First-principles data

Within DFT-PBEsol, Y3O2 [R-3m] is found to have a V/N of 17.3 Å3/atom.

W2Pb2S5Se3 [P3m1] was studied in r2SCAN+rVV10, where its V/N equals 22.3 Å3/atom.

Within rev-vdW-DF2, C5P4 [R3c] is found to have a V/N of 20.7 Å3/atom.

Within PET-MAD-S 1.6+D3(BJ) (machine-learned potential), CaBi2O6 [P-31m] ((10-10) biaxial strain, ε = -0.5%) is found to have a V/N of 14.5 Å3/atom.